| Compound | Symmetry | Functional | Result |
|---|---|---|---|
| clinopyroxene ZnSiO₃(010) | No. 15 | r2SCAN meta-GGA | H₂O adsorption energy (ΔE_ads) at a cationic metal or metalloid center -0.96 eV; NH₃ adsorption energy (ΔE_ads) at a cationic metal or metalloid center -1.11 eV; relative energy of adsorption ΔE_ad(H₂O) − ΔE_ad(NH₃) at a surface metal or metalloid ion 0.15 eV |
| monoclinic ReZr₁₈Sc₁₇ | No. 5 | DFT (PBEsol) | bulk modulus B_0 80 GPa |